Simulation summary

Formula & Symmetry & Theory & Mean distance from the Cu site to its 3 nearest neighbours [Å] \\
\hline
Ba3Cu2P4 & C2/m, monoclinic & DFT-PBEsol & 2.307 \\